Simulation summary

AlGaIn2Se4 in I-42m, #121 was studied in HISS, where its volume equals 26 Å³/atom.